Formula & Case & Functional & Remark & Result \\
\hline
OH-covered wurtzite ZnO(0001) with 5.6 bridging OH groups per nm² & reaction OH* + phenol → OPh* + H2O (surface group's replacement), slab model with a 1.08 nm² lateral cell & ωB97M-V//r²SCAN+rVV10 & not checked against measurements; the polar slab has an unscreened field & adsorption energy prior to reaction, negative for binding -0.98 eV; reaction energy at the most stable site found, from separated reactants to separated products -0.57 eV \\
(111)-oriented germanium in which every top surface atom carries one H atom & etch step (*Ge)GeH3 + HCl(g) → *GeH + GeH3Cl(g) (HCl breaking the last Ge-Ge back bond), simulation box with 1.25 nm² in-plane area & HSE06-D3(BJ)//r²SCAN+rVV10 with a CCSD(T) cluster correction & not checked against measurements & pre-reaction adsorption energy (negative = favorable) -0.14 eV; reaction energy from separated reactants to separated products 0.05 eV; reaction energy before product desorption (relative to isolated reactants) -0.22 eV; E_des of the gaseous product 0.26 eV \\